{"formula": "Ni4Zr2ScGe4", "sg": "Immm", "xc": "r2SCAN", "spectral reflectance R(λ) at 450 nm [%]": 49, "spectral reflectance R(λ) at 550 nm [%]": 48, "spectral reflectance R(λ) at 633 nm [%]": 49, "spectral reflectance R(λ) at 650 nm [%]": 50}
{"formula": "Al5Ag6", "sg": "Cm", "xc": "r2SCAN", "spectral reflectance R(λ) at 450 nm [%]": 74, "spectral reflectance R(λ) at 550 nm [%]": 77, "spectral reflectance R(λ) at 633 nm [%]": 78, "spectral reflectance R(λ) at 650 nm [%]": 78}
{"formula": "Ir2ZrScLa", "sg": "I-4m2", "xc": "r2SCAN", "spectral reflectance R(λ) at 450 nm [%]": 47, "spectral reflectance R(λ) at 550 nm [%]": 49, "spectral reflectance R(λ) at 633 nm [%]": 48, "spectral reflectance R(λ) at 650 nm [%]": 49}
{"formula": "Cu2CaGe2", "sg": "P4/nmm", "xc": "r2SCAN", "spectral reflectance R(λ) at 450 nm [%]": 30, "spectral reflectance R(λ) at 550 nm [%]": 57, "spectral reflectance R(λ) at 633 nm [%]": 71, "spectral reflectance R(λ) at 650 nm [%]": 72}
{"formula": "PtTi3N", "sg": "Cmcm", "xc": "r2SCAN", "spectral reflectance R(λ) at 450 nm [%]": 47, "spectral reflectance R(λ) at 550 nm [%]": 55, "spectral reflectance R(λ) at 633 nm [%]": 56, "spectral reflectance R(λ) at 650 nm [%]": 56}
{"formula": "Rh4Si3Sb", "sg": "Pm", "xc": "r2SCAN", "spectral reflectance R(λ) at 450 nm [%]": 50, "spectral reflectance R(λ) at 550 nm [%]": 49, "spectral reflectance R(λ) at 633 nm [%]": 48, "spectral reflectance R(λ) at 650 nm [%]": 47}
{"formula": "In6YSr", "sg": "P4/mmm", "xc": "r2SCAN", "spectral reflectance R(λ) at 450 nm [%]": 72, "spectral reflectance R(λ) at 550 nm [%]": 77, "spectral reflectance R(λ) at 633 nm [%]": 77, "spectral reflectance R(λ) at 650 nm [%]": 78}
{"formula": "Ni7Ge", "sg": "Fm-3m", "xc": "r2SCAN", "spectral reflectance R(λ) at 450 nm [%]": 61, "spectral reflectance R(λ) at 550 nm [%]": 62, "spectral reflectance R(λ) at 633 nm [%]": 63, "spectral reflectance R(λ) at 650 nm [%]": 64}
{"formula": "Mg6Rh5Sn", "sg": "Immm", "xc": "r2SCAN", "spectral reflectance R(λ) at 450 nm [%]": 51, "spectral reflectance R(λ) at 550 nm [%]": 64, "spectral reflectance R(λ) at 633 nm [%]": 68, "spectral reflectance R(λ) at 650 nm [%]": 68}
{"formula": "HfMg6Y", "sg": "Cmmm", "xc": "r2SCAN", "spectral reflectance R(λ) at 450 nm [%]": 55, "spectral reflectance R(λ) at 550 nm [%]": 56, "spectral reflectance R(λ) at 633 nm [%]": 59, "spectral reflectance R(λ) at 650 nm [%]": 59}
{"formula": "PtRu3Y4", "sg": "Pmmm", "xc": "r2SCAN", "spectral reflectance R(λ) at 450 nm [%]": 38, "spectral reflectance R(λ) at 550 nm [%]": 45, "spectral reflectance R(λ) at 633 nm [%]": 54, "spectral reflectance R(λ) at 650 nm [%]": 56}
{"formula": "3R-NbSe2", "sg": "R3m", "xc": "r2SCAN+rVV10", "spectral reflectance R(λ) at 450 nm [%]": 39, "spectral reflectance R(λ) at 550 nm [%]": 35, "spectral reflectance R(λ) at 633 nm [%]": 32, "spectral reflectance R(λ) at 650 nm [%]": 32}
{"formula": "Y3Te4", "sg": "Pbam", "xc": "r2SCAN+rVV10", "spectral reflectance R(λ) at 450 nm [%]": 34, "spectral reflectance R(λ) at 550 nm [%]": 29, "spectral reflectance R(λ) at 633 nm [%]": 22, "spectral reflectance R(λ) at 650 nm [%]": 21}
{"formula": "Ag5RhMg6", "sg": "Immm", "xc": "r2SCAN", "spectral reflectance R(λ) at 450 nm [%]": 72, "spectral reflectance R(λ) at 550 nm [%]": 62, "spectral reflectance R(λ) at 633 nm [%]": 70, "spectral reflectance R(λ) at 650 nm [%]": 72}
{"formula": "AuPd6Te", "sg": "Fm-3m", "xc": "r2SCAN", "spectral reflectance R(λ) at 450 nm [%]": 56, "spectral reflectance R(λ) at 550 nm [%]": 59, "spectral reflectance R(λ) at 633 nm [%]": 61, "spectral reflectance R(λ) at 650 nm [%]": 61}
{"formula": "AuSbSe", "sg": "Cm", "xc": "r2SCAN+rVV10", "spectral reflectance R(λ) at 450 nm [%]": 56, "spectral reflectance R(λ) at 550 nm [%]": 59, "spectral reflectance R(λ) at 633 nm [%]": 58, "spectral reflectance R(λ) at 650 nm [%]": 57}
{"formula": "Al3Ga2Sr", "sg": "C2/m", "xc": "r2SCAN", "spectral reflectance R(λ) at 450 nm [%]": 66, "spectral reflectance R(λ) at 550 nm [%]": 65, "spectral reflectance R(λ) at 633 nm [%]": 65, "spectral reflectance R(λ) at 650 nm [%]": 65}
{"formula": "SrSn2", "sg": "P63mc", "xc": "r2SCAN", "spectral reflectance R(λ) at 450 nm [%]": 58, "spectral reflectance R(λ) at 550 nm [%]": 49, "spectral reflectance R(λ) at 633 nm [%]": 48, "spectral reflectance R(λ) at 650 nm [%]": 48}
{"formula": "SnPt9Mg2", "sg": "P4/mmm", "xc": "r2SCAN", "spectral reflectance R(λ) at 450 nm [%]": 63, "spectral reflectance R(λ) at 550 nm [%]": 66, "spectral reflectance R(λ) at 633 nm [%]": 61, "spectral reflectance R(λ) at 650 nm [%]": 61}
{"formula": "Pd5LaCaGe2", "sg": "P4/mmm", "xc": "r2SCAN", "spectral reflectance R(λ) at 450 nm [%]": 57, "spectral reflectance R(λ) at 550 nm [%]": 54, "spectral reflectance R(λ) at 633 nm [%]": 52, "spectral reflectance R(λ) at 650 nm [%]": 51}
{"formula": "CuPdSrSi2", "sg": "I-4m2", "xc": "r2SCAN", "spectral reflectance R(λ) at 450 nm [%]": 28, "spectral reflectance R(λ) at 550 nm [%]": 48, "spectral reflectance R(λ) at 633 nm [%]": 59, "spectral reflectance R(λ) at 650 nm [%]": 60}
{"formula": "MgCuSn2As4", "sg": "I-4", "xc": "r2SCAN+rVV10", "spectral reflectance R(λ) at 450 nm [%]": 33, "spectral reflectance R(λ) at 550 nm [%]": 33, "spectral reflectance R(λ) at 633 nm [%]": 35, "spectral reflectance R(λ) at 650 nm [%]": 35}
{"formula": "Y4GeSb2Te", "sg": "P2/m", "xc": "r2SCAN+rVV10", "spectral reflectance R(λ) at 450 nm [%]": 34, "spectral reflectance R(λ) at 550 nm [%]": 38, "spectral reflectance R(λ) at 633 nm [%]": 40, "spectral reflectance R(λ) at 650 nm [%]": 40}
{"formula": "Sc2Ru3Sn", "sg": "Cmmm", "xc": "r2SCAN", "spectral reflectance R(λ) at 450 nm [%]": 43, "spectral reflectance R(λ) at 550 nm [%]": 43, "spectral reflectance R(λ) at 633 nm [%]": 42, "spectral reflectance R(λ) at 650 nm [%]": 41}